Simulation summary

DFT (LDA) run on AlFe2Ge (P4/mmm), neutral antisite aluminum on the germanium sublattice (Al_{Ge}), 32-atom cell finished: density of states within about 0.4 eV of the Fermi energy = 0.908 states/eV per atom, spin polarization P close to the Fermi level = -19.57 %, largest on-site spin moment = 0.265 Bohr magnetons
hybrid DFT (HSE06) run on Nb3Ir5 (Amm2) finished: density of states within about 0.4 eV of the Fermi energy = 0.466 states/eV per atom
DFT-PBEsol run on trinickel silicide (Pm-3m), antimony substitutional on silicon (Sb_{Si}), 1 in 8 finished: density of states within about 0.4 eV of the Fermi energy = 0.584 states/eV per atom
TPSS run on AgAl5 (P4/mmm) finished: density of states within about 0.4 eV of the Fermi energy = 0.372 states/eV per atom